Simulation summary

According to HSEsol, a (11-20) film of ScPdSi (about 11 Å thick (on the ordered crystal's own axes), with Ni for the outermost Pd) has a workfunction of 4.22 eV.

At the DFT-PBEsol level, an Al_Zn center in Cu3 Zn1 [P63/mmc] (sublattice concentration 1/6) (remark: doubtful) shows a DOS near EF (about ±0.4 eV) of 0.270 states/eV per atom.

According to DFT-HSE06, In3 O6 Sn2 Ti1 [C2/m] has a calculated band gap Eg of 0.00 eV.

At the PET-OMat-S (machine-learned potential) level, C2 N1 Na2 P1 [Pmm2] shows an atomic volume of 20.1 Å³ per atom.